Task: estimate the r2SCAN meta-GGA result for HfFe₂Sb (space group P6₃/mmc).
Answer: Sb 5p PDOS per atom integrated over occupied states 3.7 and Sb 5p-band center vs. EF (occupied states) -4.28 eV

Task: estimate the r2SCAN meta-GGA result for Nb2IrGa (space group Pmmm).
Answer: Nb 4d PDOS per atom integrated over occupied states 4.3, Nb 4d-band center vs. EF (occupied states) -2.55 eV, Ir 5d PDOS per atom integrated over occupied states 7.8, Ir 5d-band center vs. EF (occupied states) -3.38 eV, Ga 4s PDOS per atom integrated over occupied states 1.0 and Ga 4s-band center vs. EF (occupied states) -7.40 eV

Q: What does r2SCAN+rVV10 give for K₃CsH₄ (space group I4/mmm)?
A: The Cs 5p PDOS per atom integrated over occupied states is 6.0, the VBM-referenced center of mass of the occupied Cs 5p partial DOS is -7.94 eV, the K 3p PDOS per atom integrated over occupied states is 6.0, the VBM-referenced center of mass of the occupied K 3p partial DOS is -13.48 eV, the H 1s PDOS per atom integrated over occupied states is 1.6 and the VBM-referenced center of mass of the occupied H 1s partial DOS is -0.69 eV.

Q: What does r2SCAN meta-GGA give for AgRbH₂ (space group I4̄2d)?
A: The Rb 4p PDOS per atom integrated over occupied states is 6.0, the VBM-referenced center of mass of the occupied Rb 4p partial DOS is -11.84 eV, the Ag 4d PDOS per atom integrated over occupied states is 9.9, the VBM-referenced center of mass of the occupied Ag 4d partial DOS is -3.78 eV, the H 1s PDOS per atom integrated over occupied states is 1.5 and the VBM-referenced center of mass of the occupied H 1s partial DOS is -3.36 eV.